First-principles data

Task: estimate the optB86b-vdW result for a (101)-cut slab of Ti₃Mo₂Zn (roughly 9 Å in thickness, a {310} face of the cubic parent, outermost titanium substituted with niobium).
Answer: density of electronic states g(E) within roughly 0.2 eV on either side of the Fermi level 1.107 states/eV per atom

Task: estimate the mBEEF result for Cd₂SnO₄ in C2/m.
Answer: theoretical E_g^dir 1.161 eV

Q: What does HSE06+D3(BJ) give for a neutral Ga monovacancy (site 3 of 5) in In₃Ga₅Se₈ in P3m1 (64-atom supercell, referenced to the pure elements) (remark: doubtful: it includes the strain energy of another functional's geometry)?
A: The formation energy E_f is 2.87 eV.

Task: estimate the r2SCAN result for a neutral C monovacancy (next to 6 Ta) in TaWC in P3̄m1 (supercell size: 48 atoms).
Answer: density of electronic states g(E) within roughly 0.4 eV on either side of the Fermi level 0.408 states/eV per atom

Task: estimate the r2SCAN result for SrRh₂B₂N in I4/mmm.
Answer: a-axis length 3.852 angstrom and c-axis lattice parameter 10.15 angstrom

Q: What does r2SCAN give for a neutral Pt monovacancy in CuPtSb in F4̄3m (24-atom supercell, referenced to the pure elements)?
A: The formation energy E_f is 1.32 eV.

Task: estimate the PBEsol result for LiLa2TaO6 in R-3.
Answer: ΔE_f -3.17 eV/atom

Task: estimate the PBEsol result for TiRh₂Al₈ in Immm.
Answer: density of electronic states g(E) within roughly 0.4 eV on either side of the Fermi level 0.367 states/eV per atom